Calculated properties

| Compound | Case | Method | Net spin on all the B atoms [electrons] | Net spin on all the C atoms [electrons] | Net spin on all the N atoms [electrons] | Net spin on all the O atoms [electrons] |
|---|---|---|---|---|---|---|
| c-BN | substitutional O impurity at the N site complexed with a substitutional C impurity at the N site (ON–CN), +1 charge state, S = 1/2, symmetry close to C1 | r2SCAN on HSE06 geometries | 0.16 | 0.30 | 0.53 | 0.00 |